DFT results

[LDA] B3 hafnium(III) nitride (remark: doubtful): average Fermi velocity = 7.399 10⁵ m/s
[optB88-vdW] AuTlAsCl in P3m1, pressure: 2 GPa (remark: doubtful): average Fermi velocity = 3.223 10⁵ m/s
[PBE] AgAuCuSn in P3m1 (remark: doubtful): average Fermi velocity = 9.578 10⁵ m/s
[PBEsol] copper(I) gallium oxide in P-6m2: average Fermi velocity = 2.803 10⁵ m/s, spin polarisation of the electronic states near the Fermi level = -37.72 %
[r2SCAN] bcc gold: average Fermi velocity = 14.96 10⁵ m/s
[r2SCAN] metallic silver: average Fermi velocity = 14.68 10⁵ m/s, orientationally averaged unscreened plasma frequency = 9.327 eV, bulk resistivity × MFP, directional mean = 8.505 10⁻¹⁶ Ω m²; vs observed: plasma energy = 9.01 eV
[LDA (VWN)] ReFePtNi in Pmmm, lattice fixed to that of MnFePtNi (remark: doubtful): average Fermi velocity = 2.265 10⁵ m/s
[revTPSS] L12 Ni3Ge: average Fermi velocity = 1.665 10⁵ m/s
[PBE+D3(BJ)] GeSe2 in P-3m1, on the lattice of TiSe2 (remark: doubtful): average Fermi velocity = 4.358 10⁵ m/s
[LDA] manganese monotelluride in P6_3/mmc, +3.38% [0001]/[11-20] shear strain: average Fermi velocity = 2.812 10⁵ m/s, maximum local spin moment = 3.571 Bohr magnetons; vs observed: unstrained MnTe (NiAs type, P63/mmc): ordered moment = 5 μB (for Mn)
[r2SCAN] HfTiN2 in P-6m2 (remark: doubtful): average Fermi velocity = 4.120 10⁵ m/s
[PBEsol] α-zirconium (remark: doubtful): average Fermi velocity = 3.084 10⁵ m/s
[r2SCAN] Ru2PtNi in P3m1, -1.5% isotropic strain within the (0001) plane: average Fermi velocity = 3.364 10⁵ m/s, strain-induced change in total energy = 10.32 meV per atom, ⟨σ∥⟩ (tension positive) = -8.319 GPa
[PBE] zirconium(III) nitride in P6_3/mmc, initialized in the P63/mmc phase (remark: doubtful): average Fermi velocity = 4.671 10⁵ m/s
[SCAN] SnPb3 in P-4m2 (remark: doubtful): average Fermi velocity = 6.252 10⁵ m/s
[r2SCAN] Heusler FeCo2In in Fm-3m, pressure: 6 GPa: average Fermi velocity = 4.839 10⁵ m/s, maximum local spin moment = 2.973 Bohr magnetons